Calculated properties

AlBe₂SbTe₂ (space group Cc, no. 9) by r²SCAN+rVV10 => density 4.74 g/cm³, energy above competing phases 49 meV/atom, cohesive energy 3.56 eV/atom
AuBN₂Pd₂Ti₃ (space group P3̄m1, no. 164) by r²SCAN => magnetic moment 0.00 μB/atom
SiTe₃Y (space group R3̄, no. 148) by r²SCAN+rVV10 => volume 33.1 Å³/atom
Ir₂Ru₃Si₄Zn (space group C2/m, no. 12), H at an interstitial site by r²SCAN => binding energy of one added H atom -1.74 eV, volume that one added H atom takes up 4.5 Å³
BaCu₁₂O₁₆Sr₃ (011) (space group Immm, no. 71) by r²SCAN => surface energy 0.97 J/m2
Sb16Te3 (space group R-3m) by r²SCAN+D4 => bulk modulus 37 GPa
Mg4NiMn2FeO8 (space group I4/mmm) by r²SCAN+U => formation energy -2.32 eV/atom
AgGeInS₄ (001) (space group Pnma, no. 62) by r²SCAN => surface energy 0.37 J/m2